Calculated properties

Y3Ag4InO8 [R-3m] by PBEsol => density 6.174 g/cm³, mean distance to the nearest neighbour 2.087 Å, lattice constant a 6.888 Å, lattice constant c 18.48 Å, mean distance from the O site to its first shell of neighbours 2.039 Å
intermetallic LaAgGa2 [R-3m, rhombohedral] by PET-OMAD-S (machine-learned potential) => formation energy -0.49 eV per atom
ordered In0.5Ga0.5Y2N3 [Cm, monoclinic] by GW (G0W0@r²SCAN) => calculated band gap 1.92 eV
intermetallic MgNi2Al [P4/mmm, tetragonal], uniaxially strained by +2.25% along [110] by HSE06 => calculated band gap 0.00 eV
Ag2HfBr4Cl2 [C2/m, monoclinic] by rVV10 => volume 28.0 Å³ per atom
SrCu2SiS3Se [P1, triclinic], -0.8% equibiaxial strain in (001) by r²SCAN+D4 => calculated band gap 1.75 eV
ordered Ga0.75Al0.25Sb [Pm, monoclinic] by r²SCAN+D3(BJ) => calculated smallest direct gap 0.517 eV
Na3TaS2Se2 [Fmm2] by HSE06 => calculated band gap 2.73 eV
intermetallic Ag2Au [I4/mmm, tetragonal], +1% equibiaxial strain in (001) by EAM (force field) (remark: without LO-TO splitting) => highest zone-center phonon frequency 150 cm⁻¹
ordered Ba0.5Sr0.5CaOSe [P3m1, trigonal] by r²SCAN (remark: without LO-TO splitting) => highest zone-center phonon frequency 553 cm⁻¹
ordered W0.5Mo0.5O3 [R3m, rhombohedral], under 4 GPa by revPBE0 => volume 13.8 Å³ per atom
silver gallium aluminum selenide (AgGa4AlSe8) [P-42m, tetragonal] by r²SCAN => volume 25.0 Å³ per atom